With DFT-r2SCAN, we obtain for HfZrO4 in Pc (+1% biaxial strain in the (010) plane) a total energy per atom referenced to zero strain of 1.871 meV per atom and an average of the two in-plane principal stresses (tension taken as positive) of 2.653 GPa. With DFT-PBE, we obtain for C15b Laves phase SnCu₄Mg (+1.5% uniaxial strain along [110]) a total energy per atom referenced to zero strain of 1.306 meV per atom and a uniaxial stress (+ tensile, − compressive) of 1.969 GPa. With GFN1-xTB (tight binding), we obtain for wurtzite InN in P6₃mc (+3.6% shear strain between [0001] and [1-100]) a total energy per atom referenced to zero strain of 1.620 meV per atom and a shearing stress of 0.824 GPa. Calculations on MgI₂ in R3̄m (+3% biaxial strain in the (0001) plane) with PET-OMat-S+D3(BJ) (machine-learned potential) yield a total energy per atom referenced to zero strain of 10.55 meV per atom and an average of the two in-plane principal stresses (tension taken as positive) of 1.564 GPa.